Simulation summary

According to PW91, NiCo3Si8 (R-3m) has an average DOS within approximately ±0.4 eV of the Fermi level of 0.280 states/eV per atom.

According to GGA-PBEsol, L12 ZnPt3 (Pm-3m) has a bulk modulus B of 246 GPa.

According to GGA-PBEsol, CuNi (P6_3/mmc) (remark: doubtful) has an average DOS within approximately ±0.2 eV of the Fermi level of 0.857 states/eV per atom.

At the GGA-PBE level, BePbS2 (R-3m) shows an average DOS within approximately ±0.2 eV of the Fermi level of 0.082 states/eV per atom.

According to PET-MAD-S 1.6 (machine-learned potential), PbCd2SSe2 (P-3m1) (+2.4% biaxial strain in the (0001) plane) has a strain energy Es of 8.140 meV per atom and a mean biaxial stress (tension positive) of 2.237 GPa.

At the MACE-MPA-0 (machine-learned potential) level, cubic perovskite BiAlO3 (Pm-3m) shows a volume of 11.0 A^3/atom.

At the PW91 level, GaInCu2O4 (P-3m1) (remark: doubtful) shows a harmonic mean of the directional hole effective masses of 2.967 m_0.

According to r²SCAN, MgGaAlSe4 (I-4) has a harmonic mean of the directional hole effective masses of 0.659 m_0.

At the PW91 level, WHf4Si5 (R-3m) (at 9 gigapascals) shows an average DOS within approximately ±0.2 eV of the Fermi level of 0.302 states/eV per atom.

At the DFT-LDA level, HfSSe (P3m1) shows a volume of 22.2 A^3/atom.

According to HSE06@PBE, AlIn2P3 (P3m1) (under biaxial strain of -1% in the (11-20) plane) has a calculated smallest direct gap of 1.825 eV.

At the MACE-MPA-0 (machine-learned potential) level, Mo4AlS8 (F-43m) shows a ΔEf of -0.85 eV atom⁻¹.